## TlNiAlF6 [P312], under biaxial strain of +1.2% in the (0001) plane
r2SCAN meta-GGA results
volume: 15.4 Å^3/atom

## CoO [P42/mmc]
MS0 results
density of states N(E) averaged over approximately E_F ± 0.2 eV: 0.625 states/eV per atom
Fermi velocity averaged over the Fermi surface: 1.531 10⁵ m/s
spin polarisation near the Fermi level: -94.46 %
largest local spin magnetic moment μ_spin: 1.033 μB
measured: CoO (NaCl type): ordered moment 3.8 μB (for Co, low temperature, type 2 structure, moment 11.5 deg from [001], neutron diffraction)

## Ca2SnN2 [C2/m]
r2SCAN meta-GGA results
Debye temperature from elastic constants: 447.1 K

## CoB [P-6m2]
mTASK results
calculated energy gap: 0.00 eV
measured: CoB (Pnma): band gap 0 eV (a metal, no gap)